DFT results

r2SCAN predicts that a Zn atom (with a share of the trapped electrons; neighbours O at 1.91 and 2.03 Å; nearest metal Ga at 2.51 Å; 1.72 Å from the defect) at an O vacancy (charge 0; the missing O was bonded to 2 In, 1 Ga and 1 Zn; nearest metals Ga at 1.6 Å, Zn at 1.7 Å, In at 2.5 Å, In at 3.2 Å and Ga at 3.8 Å) in low-density amorphous InGaZnO4 (5.24 g/cm³) (remark: not checked against measurements; a learned potential made the glass; with the core hole its sign may differ) has an initial-state Zn 1s binding-energy shift (relative to its element's mean in the defect-free film) of 0.76 eV and an initial-state Zn 1s binding-energy shift (relative to the same atom without the defect) of 0.11 eV.